Rb₄UO₅ in I4, tetragonal (temperature: 300) was studied in Boltzmann equation in PET-OMat, on a structure that the potential relaxed and DFT didn't, where its fractional contribution of the wave-like channel to κph at room temperature from the BTE using a machine-learning potential (MLP) equals 9 %, its fraction of the scattering of heat-carrying phonons arising from four-phonon (4ph) processes at room temperature in a Boltzmann transport calculation with a machine learning interatomic potential (MLIP) equals 12 % and its phonon mean free path at 50% cumulative lattice thermal conductivity at room temperature (BTE, machine-learning potential) equals 21.7 nm.
K₂Sr₂OI₄ in Ibam, orthorhombic (temperature: 300) was studied in Boltzmann equation in PET-MAD, on a structure that the potential relaxed and DFT didn't, where its fractional contribution of the wave-like channel to κph at room temperature from the BTE using a machine-learning potential (MLP) equals 27 %, its fraction of the scattering of heat-carrying phonons arising from four-phonon (4ph) processes at room temperature in a Boltzmann transport calculation with a machine learning interatomic potential (MLIP) equals 18 % and its phonon mean free path at 50% cumulative lattice thermal conductivity at room temperature (BTE, machine-learning potential) equals 2.9 nm.
LaAcO₂Te in P4/mmm, tetragonal (temperature: 300) was studied in Boltzmann equation in PET-MAD, on a structure that the potential relaxed and DFT didn't, where its fractional contribution of the wave-like channel to κph at room temperature from the BTE using a machine-learning potential (MLP) equals 2 %, its fraction of the scattering of heat-carrying phonons arising from four-phonon (4ph) processes at room temperature in a Boltzmann transport calculation with a machine learning interatomic potential (MLIP) equals 11 % and its phonon mean free path at 50% cumulative lattice thermal conductivity at room temperature (BTE, machine-learning potential) equals 33.3 nm.
Within Boltzmann equation in PET-MAD, on a structure that the potential relaxed and DFT didn't, La₂Mg₃P₄ in P6₃/mmc, hexagonal (temperature: 300) is found to have a fractional contribution of the wave-like channel to κph at room temperature from the BTE using a machine-learning potential (MLP) of 4 %, a fraction of the scattering of heat-carrying phonons arising from four-phonon (4ph) processes at room temperature in a Boltzmann transport calculation with a machine learning interatomic potential (MLIP) of 6 % and a phonon mean free path at 50% cumulative lattice thermal conductivity at room temperature (BTE, machine-learning potential) of 22.4 nm.
Ba2Pb in Pnma (temperature: 300) was studied in Boltzmann equation in PET-MAD, on a structure that the potential relaxed and DFT didn't, where its fractional contribution of the wave-like channel to κph at room temperature from the BTE using a machine-learning potential (MLP) equals 11 %, its fraction of the scattering of heat-carrying phonons arising from four-phonon (4ph) processes at room temperature in a Boltzmann transport calculation with a machine learning interatomic potential (MLIP) equals 12 % and its phonon mean free path at 50% cumulative lattice thermal conductivity at room temperature (BTE, machine-learning potential) equals 15.5 nm.
MgNb2O4 in Pnnm (temperature: 300) was studied in Boltzmann equation in PET-MAD, on a structure that the potential relaxed and DFT didn't, where its fractional contribution of the wave-like channel to κph at room temperature from the BTE using a machine-learning potential (MLP) equals 1 %, its fraction of the scattering of heat-carrying phonons arising from four-phonon (4ph) processes at room temperature in a Boltzmann transport calculation with a machine learning interatomic potential (MLIP) equals 3 % and its phonon mean free path at 50% cumulative lattice thermal conductivity at room temperature (BTE, machine-learning potential) equals 42.6 nm.
KYS2 in R-3m (temperature: 300) was studied in Boltzmann equation in PET-MAD, on a structure that the potential relaxed and DFT didn't, where its fractional contribution of the wave-like channel to κph at room temperature from the BTE using a machine-learning potential (MLP) equals 1 %, its fraction of the scattering of heat-carrying phonons arising from four-phonon (4ph) processes at room temperature in a Boltzmann transport calculation with a machine learning interatomic potential (MLIP) equals 8 % and its phonon mean free path at 50% cumulative lattice thermal conductivity at room temperature (BTE, machine-learning potential) equals 21.8 nm.
Cs₂PdSb₂ in Cmcm, orthorhombic (temperature: 300) was studied in Boltzmann equation in PET-MAD, on a structure that the potential relaxed and DFT didn't, where its fractional contribution of the wave-like channel to κph at room temperature from the BTE using a machine-learning potential (MLP) equals 17 %, its fraction of the scattering of heat-carrying phonons arising from four-phonon (4ph) processes at room temperature in a Boltzmann transport calculation with a machine learning interatomic potential (MLIP) equals 21 % and its phonon mean free path at 50% cumulative lattice thermal conductivity at room temperature (BTE, machine-learning potential) equals 8.8 nm.
K2Pd3Te4 in Fddd (temperature: 300) was studied in Boltzmann equation in PET-MAD, on a structure that the potential relaxed and DFT didn't, where its fractional contribution of the wave-like channel to κph at room temperature from the BTE using a machine-learning potential (MLP) equals 24 %, its fraction of the scattering of heat-carrying phonons arising from four-phonon (4ph) processes at room temperature in a Boltzmann transport calculation with a machine learning interatomic potential (MLIP) equals 17 % and its phonon mean free path at 50% cumulative lattice thermal conductivity at room temperature (BTE, machine-learning potential) equals 4.0 nm.
CuGa₂Ge₂P₅ in C2, monoclinic (temperature: 300) was studied in Boltzmann equation in PET-MAD, on a structure that the potential relaxed and DFT didn't, where its fractional contribution of the wave-like channel to κph at room temperature from the BTE using a machine-learning potential (MLP) equals 0.0 %, its fraction of the scattering of heat-carrying phonons arising from four-phonon (4ph) processes at room temperature in a Boltzmann transport calculation with a machine learning interatomic potential (MLIP) equals 11 % and its phonon mean free path at 50% cumulative lattice thermal conductivity at room temperature (BTE, machine-learning potential) equals 317.9 nm.
Within Boltzmann equation in PET-MAD, on a structure that the potential relaxed and DFT didn't, MgSc₂S₄ in Fd-3m, cubic (temperature: 300, grain: 50) is found to have a fractional contribution of the wave-like channel to κph at room temperature from the BTE using a machine-learning potential (MLP) of 3 %, a fraction of the scattering of heat-carrying phonons arising from four-phonon (4ph) processes at room temperature in a Boltzmann transport calculation with a machine learning interatomic potential (MLIP) of 5 %, a phonon mean free path at 50% cumulative lattice thermal conductivity at room temperature (BTE, machine-learning potential) of 88.8 nm and a mean LTC in 50 nm grains at room temperature from Boltzmann transport calculations using a machine-learned force field of 4.65 W/m-K.
Li₆MgTiN₄ in I-4, tetragonal (temperature: 300) was studied in Boltzmann equation in PET-MAD, on a structure that the potential relaxed and DFT didn't, where its fractional contribution of the wave-like channel to κph at room temperature from the BTE using a machine-learning potential (MLP) equals 15 %, its fraction of the scattering of heat-carrying phonons arising from four-phonon (4ph) processes at room temperature in a Boltzmann transport calculation with a machine learning interatomic potential (MLIP) equals 14 % and its phonon mean free path at 50% cumulative lattice thermal conductivity at room temperature (BTE, machine-learning potential) equals 10.7 nm.
Within Boltzmann equation in PET-OMat, on a structure that the potential relaxed and DFT didn't, La₂UO₆ in P-3m1, trigonal (temperature: 300) is found to have a fractional contribution of the wave-like channel to κph at room temperature from the BTE using a machine-learning potential (MLP) of 10 %, a fraction of the scattering of heat-carrying phonons arising from four-phonon (4ph) processes at room temperature in a Boltzmann transport calculation with a machine learning interatomic potential (MLIP) of 5 % and a phonon mean free path at 50% cumulative lattice thermal conductivity at room temperature (BTE, machine-learning potential) of 12.5 nm.
In₂Se₃ in C2/m, monoclinic (temperature: 300) was studied in Boltzmann equation in PET-MAD, on a structure that the potential relaxed and DFT didn't, where its fractional contribution of the wave-like channel to κph at room temperature from the BTE using a machine-learning potential (MLP) equals 14 %, its fraction of the scattering of heat-carrying phonons arising from four-phonon (4ph) processes at room temperature in a Boltzmann transport calculation with a machine learning interatomic potential (MLIP) equals 14 % and its phonon mean free path at 50% cumulative lattice thermal conductivity at room temperature (BTE, machine-learning potential) equals 16.9 nm.
Rb₃BiO₄ in R3c, rhombohedral (temperature: 300) was studied in Boltzmann equation in PET-MAD, on a structure that the potential relaxed and DFT didn't, where its fractional contribution of the wave-like channel to κph at room temperature from the BTE using a machine-learning potential (MLP) equals 32 %, its fraction of the scattering of heat-carrying phonons arising from four-phonon (4ph) processes at room temperature in a Boltzmann transport calculation with a machine learning interatomic potential (MLIP) equals 19 % and its phonon mean free path at 50% cumulative lattice thermal conductivity at room temperature (BTE, machine-learning potential) equals 4.9 nm.
YPO₄ in I4₁/amd, tetragonal (temperature: 300, grain: 20) was studied in Boltzmann equation in PET-MAD, on a structure that the potential relaxed and DFT didn't, where its fractional contribution of the wave-like channel to κph at room temperature from the BTE using a machine-learning potential (MLP) equals 2 %, its fraction of the scattering of heat-carrying phonons arising from four-phonon (4ph) processes at room temperature in a Boltzmann transport calculation with a machine learning interatomic potential (MLIP) equals 6 %, its phonon mean free path at 50% cumulative lattice thermal conductivity at room temperature (BTE, machine-learning potential) equals 40.4 nm and its mean LTC in 20 nm grains at room temperature from Boltzmann transport calculations using a machine-learned force field equals 5.92 W/m-K.